Simulation summary

Formula, Method, Remark, "Electronic energy change of the reaction, ΔE [eV]", ΔG at 200 °C with each gas at 1 bar [eV], ΔG at 300 °C with each gas at 1 bar [eV], ΔG at 400 °C with each gas at 1 bar [eV]
net ALD reaction MoCl5(g) + 5/4 CH3OH(g) → Mo(s) + 5 HCl(g) + 5/4 CO(g), optB88-vdW//rev-vdW-DF2, "this method missed its lab check, putting depositions too far uphill", 2.88, -0.16, -0.68, -1.20